rSCAN gives C22H8NiO6S12 [P21/c] (pressure: 3 GPa) a conduction-band effective mass of 1.90 m_e.